First-principles data

| Compound | Space group | System | Theory | Result |
|---|---|---|---|---|
| HfVSiN | R3m, no. 160 | on the lattice of TiHfSiN | PBEsol | mean nearest-neighbour (NN) spacing 2.238 angstrom; average nearest-neighbor distance at the 3-coordinate V site 2.032 angstrom |
| GeSi4C5 | R3m, no. 160 | on the lattice of SnSi4C5 | PBEsol | mean nearest-neighbour (NN) spacing 1.938 angstrom; average nearest-neighbor distance at the 4-coordinate Ge site 1.989 angstrom |
| GaInAsSb | Pmm2 | +4.5% shear strain between [100] and [010] | PBE | mean nearest-neighbour (NN) spacing 2.625 angstrom; shortest Ga–X distance (X in the first shell) 2.571 angstrom; longest Ga bond length in the first coordination shell 2.677 angstrom |
| InAl2F9 | P4/mmm | - | PBEsol | mean nearest-neighbour (NN) spacing 1.860 angstrom; cell parameter along the c axis 11.31 angstrom |
| hafnium oxide | P3121, no. 152 | +3% shear strain between [11-20] and [1-100] | PBEsol | mean nearest-neighbour (NN) spacing 1.935 angstrom; shortest O–X distance (X in the first shell) 1.932 angstrom; longest O bond length in the first coordination shell 1.940 angstrom |
| AlGaO3 | R3, no. 146 | +3% biaxial strain in the (0001) plane, other dimensions held | PBEsol | mean nearest-neighbour (NN) spacing 1.923 angstrom; shortest Al–X distance (X in the first shell) 1.895 angstrom; longest Al bond length in the first coordination shell 2.031 angstrom |
| Ti2CO2 | I-4m2, no. 119 | +3% uniaxial strain along [100], other dimensions held | PBEsol | mean nearest-neighbour (NN) spacing 1.881 angstrom; shortest C–X distance (X in the first shell) 2.038 angstrom; longest C bond length in the first coordination shell 2.047 angstrom |
| GeSiO4 | Cmmm, no. 65 | +3% biaxial strain in the (001) plane, other dimensions held | PBEsol | mean nearest-neighbour (NN) spacing 1.839 angstrom; shortest Si–X distance (X in the first shell) 1.807 angstrom; longest Si bond length in the first coordination shell 1.872 angstrom |
| Al2NiCo | P4/mmm, no. 123 | +3% shear strain between [100] and [001] | PBE | mean nearest-neighbour (NN) spacing 2.460 angstrom; shortest Al–X distance (X in the first shell) 2.454 angstrom; longest Al bond length in the first coordination shell 2.897 angstrom |
| ScNbPS2 | R3m | -1.5% biaxial strain in the (0001) plane, other dimensions held | PBE+D3(BJ) | mean nearest-neighbour (NN) spacing 2.472 angstrom; shortest P–X distance (X in the first shell) 2.510 angstrom; longest P bond length in the first coordination shell 2.635 angstrom |
| Ba6SiGeO10 | I-42m, no. 121 | +1% biaxial strain in the (110) plane, other dimensions held | r2SCAN | mean nearest-neighbour (NN) spacing 2.148 angstrom; shortest Si–X distance (X in the first shell) 1.650 angstrom; longest Si bond length in the first coordination shell 1.651 angstrom |
| Co2VTi | Pmm2, no. 25 | on the lattice of TiTaCo2 | PBE | mean nearest-neighbour (NN) spacing 2.543 angstrom; average nearest-neighbor distance at the 14-coordinate V site 2.801 angstrom |
| NiHfGeSi | Pm, no. 6 | on the lattice of TiNiGeSi | PBEsol | mean nearest-neighbour (NN) spacing 2.396 angstrom; average nearest-neighbor distance at the 12-coordinate Hf site 2.815 angstrom |
| ScB3N4 | Pmm2 | on the lattice of AlB3N4 | PBE+D3(BJ) | mean nearest-neighbour (NN) spacing 1.489 angstrom; average nearest-neighbor distance at the 3-coordinate Sc site 1.756 angstrom |
| Nb2VTaS8 | - | 2D form, -1.2% biaxial strain in its plane | PBE | mean nearest-neighbour (NN) spacing 2.426 angstrom; thickness d from the bottommost to the topmost atom 3.130 angstrom; shortest S–X distance (X in the first shell) 2.396 angstrom; longest S bond length in the first coordination shell 2.478 angstrom |
| CrKP2O7 | C2, no. 5 | on the lattice of KCrAs2O7 | PBEsol | mean nearest-neighbour (NN) spacing 1.697 angstrom; average nearest-neighbor distance at the 4-coordinate P site 1.569 angstrom |